## C18H14CuN8 in P-1
r²SCAN+rVV10 results
average on-site force constant of Cu: 181 N/m
average on-site force constant of C: 835 N/m
average on-site force constant of N: 630 N/m
average on-site force constant of H: 229 N/m

## CaIrO4 in P21
r2SCAN results
nearest-neighbour bond length d(Ir–O): 1.85 angstrom
nearest-neighbour bond length d(Ca–O): 2.25 angstrom

## BaSr2RhO5 in Immm
r2SCAN results
average phonon frequency: 275 cm-1
Debye temperature ΘD based on the mean phonon frequency ⟨ω⟩: 528 K
max. phononic bandgap width: 41 cm-1
zero-point energy: 51.1 meV per atom
specific heat at constant volume at 298 K: 0.382 kJ/(kg K)

## Cu3PO4 in I-42m
HSE06 + spin-orbit coupling results
relaxation-time-normalized electrical conductivity of the undoped crystal parallel to the a axis at 900 K: 0.0063 ×10¹⁸ per Ω m s
σc/τ (undoped, 900 K): 0.0056 ×10¹⁸ per Ω m s